DFT results

formula	system	method	remark	log10 of the uptake rate on Ru(0001) over that on Si3N4 (150 °C)	log10 of the uptake rate on Ru(0001) over that on Si3N4 (250 °C)	log10 of the uptake rate on Ru(0001) over that on Si3N4 (350 °C)
bare Ru(0001) vs. amorphous Si₃N₄ (4.3 nm⁻² NH₂, 4.3 nm⁻² NH)	initial uptake of bis(ethylcyclopentadienyl)ruthenium after the inhibitor acetylacetone (enol) (100 Pa; a full layer wherever it stays), p_precursor = 10 Pa	transition-state theory on rev-vdW-DF2//r²SCAN+rVV10 (no better than guessing on published processes)	this method missed its lab check on sticking probabilities; first steps on ideal surfaces, not a film's selectivity; one patch of a glass that a learned potential made; the slab has a lower form; this approach missed its lab check on selectivity; uptake on Ru(0001) is rough; uptake on Si3N4 is rough	19.0	15.3	12.8